When Mo on Zr's site in monoclinic ZrO2 in P21/c (net spin 1 μB at charge +1 and 2 μB at charge 0) is calculated with HISS, the offset ΔQ of the potential energy curve minima for charge states +1 and 0 is 1.72 amu^½ Å and the largest atomic displacement between the +1 and 0 charge states is 0.12 Å.
When C_Si-Cu_i in diamond cubic Si in Fd-3m (total magnetization (μB): 1 for q = 0, 0 for q = -1, metastable minimum for q = 0) is calculated with DFT (r2SCAN) (remark: one charge is never the lowest (negative U); the pair isn't bound at some charges), the offset ΔQ of the potential energy curve minima for charge states 0 and -1 is 11.13 amu^½ Å and the largest atomic displacement between the 0 and -1 charge states is 1.21 Å.
When the Cu_Hf defect in monoclinic HfO2 (total magnetization (μB): 2 for q = -1, 1 for q = -2, metastable minimum for q = -2) is calculated with hybrid DFT (HSE06) (remark: the spin is unsure), the offset ΔQ of the potential energy curve minima for charge states -1 and -2 is 2.04 amu^½ Å and the largest atomic displacement between the -1 and -2 charge states is 0.16 Å.
We ran DFT (r2SCAN) on the Cd_Si defect in α-quartz SiO2 in P3221 (μ_tot(q = +1) = 1 μB, μ_tot(q = 0) = 0 μB) (remark: it has rearranged away from the named sites; the same atoms are lower as another defect) and found that its offset ΔQ of the potential energy curve minima for charge states +1 and 0 is 3.32 amu^½ Å and its largest atomic displacement between the +1 and 0 charge states is 0.23 Å.